When Ni(111) on TiO2(001) (brookite structure) is calculated with r²SCAN+rVV10 (remark: this method failed a lab check: a work of adhesion's change between two substrates), the work of separation W_sep is 1.48 J/m2, the min(W_sep, 2γ_metal) is 1.48 J/m2 and the θc is 114 degrees. As measured, Ni on TiO2 has a work of adhesion of 1.76 J/m² (liquid metal, sessile drop).
When the Hg0.375Zn0.625S/In0.25Ga0.75As interface, pseudomorphic on Ge(110) is calculated with HSE06+SOC (remark: this method failed a lab check: barrier for electrons), the conduction band offset (In0.25Ga0.75As relative to Hg0.375Zn0.625S) is 0.358 eV.
We ran r2SCAN on P in place of Ge or Si at the interface of SiO2 on Si0.75Ge0.25(001) (0.83×10¹⁴ per cm²) (remark: a nearly equal site gives another shift; includes band bending; an idealized interface; this method failed its lab check) and found that its upward shift of the SiO2 band edges relative to those of Si0.75Ge0.25 caused by the dopant is -0.58 eV.
We ran r²SCAN+rVV10 with HSE06 band edges on Nb6C5(11-1) deposited on Te(10-10) (remark: this method failed a lab check: a barrier's change between two metals on one substrate) and found that its n-type Schottky barrier is 0.24 eV and its p-type Schottky barrier is 0.17 eV.
When C2/m TaAs2(20-1) on P-3m1 BaMg2P2(10-11) is calculated with r²SCAN+rVV10, the minimum interfacial distance is 2.62 angstrom and the dipole potential step across the interface is 1.90 eV.
We ran r²SCAN+rVV10 on AlF3(01-12) covered by YGa2(0001) and found that its minimum interfacial distance is 2.25 angstrom and its dipole potential step across the interface is -2.13 eV.
We ran r²SCAN+rVV10 on AlN(10-10) covered by Ta2C(10-10) and found that its minimum interfacial distance is 2.00 angstrom and its dipole potential step across the interface is 0.54 eV.
When Fm-3m ThSe(100) on P213 RuSi(100) is calculated with r²SCAN+rVV10 (remark: this method failed a lab check: work of separation), the work of separation W_sep is 2.45 J/m2.
When TaRh3 on AlGaN2(000-1) is calculated with r²SCAN with HSE06 band edges (remark: this method failed its lab check), the n-type Schottky barrier is 1.44 eV and the p-type Schottky barrier is 2.75 eV.
We ran r²SCAN+rVV10 on Fm-3m Li2Se(111) on R-3m SnSb2Te4(0001) and found that its work of separation W_sep is 0.29 J/m2, its minimum interfacial distance is 2.90 angstrom and its dipole potential step across the interface is -0.19 eV.
We ran r²SCAN with HSE06 band edges on the interface between PdZn and diamond(100) (remark: this method failed its lab check) and found that its n-type Schottky barrier is 4.51 eV and its p-type Schottky barrier is 0.79 eV.
We ran r²SCAN+rVV10 on P42/mnm IrO2(110) on R-3m Sb(0001) and found that its work of separation W_sep is 1.38 J/m2, its minimum interfacial distance is 2.01 angstrom and its CPD is 1.76 eV.
When F-43m GaAs(110) on F-43m CdTe(110) is calculated with r²SCAN+rVV10 with HSE06 band edges, the valence band offset (GaAs relative to CdTe) is 0.45 eV and the conduction band offset (GaAs relative to CdTe) is 0.46 eV. Experiment gives the interface of GaAs with CdTe a valence band offset of 0.21 eV (in size, (110) face, crystalline CdTe on cleaved GaAs(110), photoemission) and a conduction band offset of 0.13 eV (GaAs's edge is the higher, (110) face, crystalline CdTe on cleaved GaAs(110), photoemission).
We ran r²SCAN+rVV10 on ZnCl2(010) covered by WN(10-10) (remark: this method failed a lab check: work of separation) and found that its work of separation W_sep is 0.63 J/m2.
We ran r2SCAN on C49-TiSi2 on Si(001), with segregated Pt and found that its energy per unit interface area is 1.10 J/m2.
When Pbcn CaNb2O6(100) on I4/mcm Ba3SiO5(110) is calculated with r²SCAN+rVV10 with HSE06 band edges, the valence band offset (CaNb2O6 relative to Ba3SiO5) is -0.99 eV and the conduction band offset (CaNb2O6 relative to Ba3SiO5) is -0.65 eV.
When the In0.4375Al0.375Ga0.1875P/In0.25Al0.75As interface, pseudomorphic on GaAs(001) is calculated with HSE06+SOC, the valence band offset (In0.4375Al0.375Ga0.1875P relative to In0.25Al0.75As) is -0.394 eV and the calculated bandgap of In0.25Al0.75As is 1.791 eV.
When Sb2Te3(0001) covered by BaWO4(101) is calculated with r²SCAN+rVV10, the work of separation W_sep is 0.28 J/m2, the minimum interfacial distance is 3.24 angstrom and the dipole potential step across the interface is -0.43 eV.
When P63/mmc Na3P(10-11) on Pca21 HfO2(100) is calculated with r²SCAN+rVV10 with HSE06 band edges, the valence band offset (Na3P relative to HfO2) is 3.99 eV and the conduction band offset (Na3P relative to HfO2) is -0.89 eV.
We ran r²SCAN with HSE06 band edges on Nb3Ga on c-BN(001) (remark: this method failed its lab check) and found that its n-type Schottky barrier is 3.79 eV and its p-type Schottky barrier is 1.99 eV.
We ran HSE06+SOC on the InP0.8125Sb0.1875/ZnSe0.0625Te0.9375 interface, pseudomorphic on GaSb(110) (remark: this method failed a lab check: barrier for electrons) and found that its conduction band offset (ZnSe0.0625Te0.9375 relative to InP0.8125Sb0.1875) is 1.154 eV.
We ran r²SCAN with hybrid band edges on an a-Y0.7P0.3O1.8/SiGe gate stack (remark: a learned potential made the glass; this method failed its lab check) and found that its conduction band offset (Y0.7P0.3O1.8 relative to SiGe) is 2.742 eV and its valence band offset (SiGe relative to Y0.7P0.3O1.8) is 3.435 eV.
We ran r²SCAN with hybrid band edges on an a-Hf0.6Ga0.4O1.1N0.47/4H-SiC gate stack (remark: a learned potential made the glass) and found that its valence band offset (4H-SiC relative to Hf0.6Ga0.4O1.1N0.47) is 0.991 eV.
We ran r2SCAN on ZrOs on GaSb(110) and found that its energy per unit interface area is 0.29 J/m2.